First-principles data

HSE06+D3(BJ) predicts that an O dangling bond (backed by two Hf) near the interface of amorphous HfO2 on monolayer WS2 (1.4 Å into the amorphous HfO2 from interface 2) (remark: one site in one model; shallow levels aren't counted) has a thermodynamically stable charge state over the entire 1L-WS2 band gap of -1 e.